Simulation summary

Formula & Symmetry & Method & Remark & Electrical resistivity due to phonon scattering at 673 K, current along a [μΩ-cm] & ρ$_{ph}$ along the b axis at 673 K [μΩ-cm] & c-axis phonon-limited resistivity at 673 K [μΩ-cm] & Direction-averaged phonon-limited resistivity at 673 K [μΩ-cm] \\
\hline
Li-Rh compound LiRh$_3$ & Imm2 & RPBE + Boltzmann transport & the same calculation in r2SCAN missed its lab check & 20.6 & 51.7 & 32.5 & 30.4 \\